Compound; Space group; Method; Result
Rb2NaInCl6; P2_1/c; r²SCAN+rVV10; "quadrupole coupling size (Na) 0.184 MHz; highest NQR line (Na) 0.095 MHz; field gradient Vzz (In) 0.26 ×10²¹ V/m²; field gradient's asymmetry (In) 0.30; quadrupole coupling size (In) 4.82 MHz; highest NQR line (In) 0.797 MHz"
Y3Se4; I4/mmm; r²SCAN+rVV10; "electrons per atom (filled shells, Y 4d) 2.0; electrons per atom (filled shells, Se 4p) 4.7; band centre from the Fermi level (filled shells, Se 4p) -4.06 eV"
ZrCo2Ni4; I4/mmm; r2SCAN meta-GGA; "log moment slope with log volume 0.87; hydrostatic bulk modulus 193 GPa"
HfTiCu3; P4/nmm; r2SCAN meta-GGA; sizes of spin moments (with spin-orbit coupling, Hf) 0.16 μB